Q: What does MACE-MPA-0 (machine-learned potential) give for AgNiAsCl in R3m?
A: The E_f is -0.20 eV per atom.

Task: estimate the r2SCAN meta-GGA result for HfTiVN3 in P3m1, no. 156 (remark: doubtful: it includes the strain energy of another functional's geometry).
Answer: E_f -1.69 eV per atom

Task: estimate the r2SCAN meta-GGA result for Hf2Zr2C3As in R-3m (remark: doubtful: it includes the strain energy of another functional's geometry).
Answer: E_f -1.12 eV per atom

Task: estimate the r2SCAN meta-GGA result for Hg4PbSiP4 in Amm2, no. 38 (remark: doubtful: it includes the strain energy of another functional's geometry).
Answer: E_f 0.22 eV per atom

Task: estimate the PET-OMat-S (machine-learned potential) result for CsYAg8 in C2/m.
Answer: E_f 0.03 eV per atom

Q: What does optB88-vdW give for Hf3TaTi2N6 in C2/m, no. 12?
A: The E_f is -1.94 eV per atom.

Q: What does PBE+D3(BJ) give for ordered Mg0.5Zn0.5O in Cm, no. 8 (Cm ordered phase, 44% dissimilar pairs) (remark: doubtful: it includes the strain energy of another functional's geometry)?
A: The E_f is -2.07 eV per atom.

Q: What does optB88-vdW give for GeBi3SbTe7 in P3m1?
A: The E_f is -0.20 eV per atom.

Task: estimate the LAK result for Sr2TiSnO6 in Fm-3m, no. 225.
Answer: E_f -3.03 eV per atom

Q: What does WC give for MoSi2C3 in P3m1, no. 156?
A: The E_f is 0.11 eV per atom.

Q: What does GGA-PBEsol give for niobium pentoxide in I4/mmm, no. 139?
A: The E_f is -2.56 eV per atom.
When Nb2O5 (phase not stated) is measured, the formation enthalpy is -1903.3 kJ/mol.

Task: estimate the r2SCAN meta-GGA result for copper antimony ditelluride in R-3m, no. 166.
Answer: E_f -0.01 eV per atom

Q: What does GGA-PBE give for BaSrHfNbO6 in F-43m (remark: doubtful: it includes the strain energy of another functional's geometry)?
A: The E_f is -3.03 eV per atom.

Q: What does GGA-PBE give for MgZnTi2O6 in Cm?
A: The E_f is -2.70 eV per atom.

Task: estimate the r2SCAN meta-GGA result for ZrTaTi2Si4 in Pmm2, no. 25 (remark: doubtful: it includes the strain energy of another functional's geometry).
Answer: E_f -0.43 eV per atom

Task: estimate the rSCAN result for HfSiC2 in P3m1, no. 156 (remark: doubtful: it includes the strain energy of another functional's geometry).
Answer: E_f -0.23 eV per atom

Q: What does revPBE give for In2GaAlP4 in Cm, no. 8 (remark: doubtful: it includes the strain energy of another functional's geometry)?
A: The E_f is -0.34 eV per atom.

Q: What does DFT-LDA give for thallium metavanadate in R3m, no. 160 (remark: doubtful: it includes the strain energy of another functional's geometry)?
A: The E_f is -1.95 eV per atom.

Q: What does GGA-PBE give for VNbO4 in P21/c, no. 14?
A: The E_f is -2.30 eV per atom.

Q: What does MACE-MPA-0 (machine-learned potential) give for MnVC2 in P-6m2?
A: The E_f is -0.06 eV per atom.

Q: What does MACE-MPA-0 (machine-learned potential) give for LaYIn2O6 in P3m1, no. 156?
A: The E_f is -2.55 eV per atom.

Q: What does PBE+U give for AgNiHfF7 in Cmcm?
A: The E_f is -3.00 eV per atom.

Task: estimate the r2SCAN meta-GGA result for MgSnGe2Sb4 in Cm, no. 8.
Answer: E_f 0.13 eV per atom

Task: estimate the SevenNet-l3i5 (machine-learned potential) result for copper(I) fluoride in I4/mmm, no. 139.
Answer: E_f -0.95 eV per atom

Task: estimate the PBE+U result for LiMn3O6 in Cm, no. 8.
Answer: E_f -1.98 eV per atom

Task: estimate the GGA-PBE result for CdS in P63/mmc.
Answer: E_f -0.47 eV per atom
In experiments on CdS (α, wurtzite, P63mc), the formation enthalpy is -34.5 kcal/mol (298 K).

Task: estimate the r²SCAN+rVV10 result for NbTi3Si4 in Pm, no. 6 (remark: doubtful: it includes the strain energy of another functional's geometry).
Answer: E_f -0.77 eV per atom

Q: What does GGA-PBE give for HfNbN2 in P4/mmm, no. 123 (remark: doubtful: it includes the strain energy of another functional's geometry)?
A: The E_f is -1.33 eV per atom.

Q: What does PET-OMat-S (machine-learned potential) give for PdCu5Sn2 in Pmm2, no. 25?
A: The E_f is -0.10 eV per atom.

Task: estimate the PET-OMat-S (machine-learned potential) result for Pd5CuSn6 in P-3m1.
Answer: E_f -0.43 eV per atom

Task: estimate the PET-OMAD-S (machine-learned potential) result for GaB2N2Sb in P3m1, no. 156.
Answer: E_f 0.06 eV per atom

Task: estimate the DFT-LDA result for CsKCa2As2 in Pmmm, no. 47.
Answer: E_f -0.68 eV per atom